Calculations on substitutional silicon on the palladium site (SiPd) in L12 TiPd<sub>3</sub> (1 in 24) with HSE06 yield a density of states within about 0.4 eV of the Fermi level of 0.703 states/eV per atom.

With r2SCAN, we obtain for a neutral Ir-on-Cr antisite (site 2 of 2) in CrIr2 (P-62m) (27-atom cell) a density of states within about 0.4 eV of the Fermi level of 0.894 states/eV per atom.